DFT results

- tetragonal Ag1 Ba2 O6 Te1 (I4/m, #87): r²SCAN mean Bader charge (Ag) 1.05 e, mean Bader charge (Ba) 1.61 e, mean Bader charge (Te) 3.34 e, mean Bader charge (O) -1.27 e
- monoclinic B2 Dy2 Na2 O10 Te1 (P21/c, #14): r²SCAN mean Bader charge (Na) 0.89 e, mean Bader charge (Dy) 2.26 e, mean Bader charge (B) 2.41 e, mean Bader charge (Te) 3.43 e, mean Bader charge (O) -1.46 e
- tetragonal Ca1 Mg1 Sr1 (P4/nmm, #129): r²SCAN mean Bader charge (Sr) 1.18 e, mean Bader charge (Ca) 1.00 e, mean Bader charge (Mg) -2.18 e
- orthorhombic Ba2 Fe2 N3 (Cmce, #64): r²SCAN mean Bader charge (Ba) 1.36 e, mean Bader charge (Fe) 0.86 e, mean Bader charge (N) -1.48 e